Calculated properties

orthorhombic lead pyroantimonate (Pb<sub>2</sub>Sb<sub>2</sub>O<sub>7</sub>) (Imma) by HSE06 -> density 8.345 g/cm³, mean nearest-neighbour distance 2.059 angstrom, lattice parameter a 7.488 angstrom, b-axis length 10.44 angstrom, cell parameter along the c axis 7.837 angstrom, Pb-site bond length averaged over the 8 nearest neighbours 2.680 angstrom